Calculated properties

r²SCAN+rVV10 run on L10 FePd, AFM, alternating (110) planes finished: calculated band gap = 0.0 eV
HSE06 run on Pb₆S₃SeTe₂ [C2/m, monoclinic] finished: calculated band gap = 1.0 eV
PBEsol run on Fe6SnGe2Si3 [P3m1], +1.2% uniaxial strain along [0001] finished: calculated band gap = 0.0 eV
HSEsol run on InSc3N4 [P-6m2] finished: calculated band gap = 2.1 eV
PBEsol run on SnGeHf₂O₆, nanosheet, strained +1.5% along both in-plane axes finished: calculated band gap = 3.1 eV
PBEsol run on Li₃In [I4/mmm, tetragonal], in the Li₃Al lattice finished: calculated band gap = 0.0 eV
PBE0@PBE run on InGaP2 [Cm], +0.75% uniaxial strain along [100] finished: calculated band gap = 2.1 eV [experimental value: unstrained Ga0.5In0.5P (alloy, F-43m): band gap 1.92 eV (298 K, totally disordered alloy, near 1:1 Ga:In)]
HSE03 run on Zn4GeSiO8 [I-4] finished: calculated band gap = 4.0 eV
LAK run on GeSi₃O₈ [C2, monoclinic] finished: calculated band gap = 5.4 eV
HSE06@PBE run on LaTaN₂O [Fmmm, orthorhombic], under uniaxial strain of -2% in the [010] direction finished: calculated band gap = 1.9 eV [experimental value: unstrained LaTaN2O (perovskite): optical gap 2.0 eV (powder, from absorption onset wavelength, diffuse reflectance)]
HSEsol run on zinc-blende HgSe [F-43m], at 2 GPa finished: calculated band gap = 0.0 eV [experimental value: HgSe (F-43m) at ambient pressure: band gap 0.0 eV (zero-gap material)]
r2SCAN run on TiTaNbN₃ [Imm2, orthorhombic], (010) in-plane biaxial strain of +3.6% finished: calculated band gap = 0.0 eV
LAK run on SrPbTi₂O₆ [P4/mmm, tetragonal], pressure: 3 GPa finished: calculated band gap = 2.5 eV [experimental value: Pb0.5Sr0.5TiO3 (alloy): optical gap 3.55 eV (film)]
RPBE run on BaPbNiO₃ [Imm2, orthorhombic], pressure: 2.5 GPa finished: calculated band gap = 0.0 eV
AM05 run on TaSiC₂ [P3m1, trigonal], (0001) in-plane biaxial strain of +1.5% finished: calculated band gap = 0.0 eV
PBE+D3 run on NaBS₂ [P2₁/c, monoclinic], +2.25% biaxial strain parallel to (001), zero out-of-plane strain finished: calculated band gap = 2.1 eV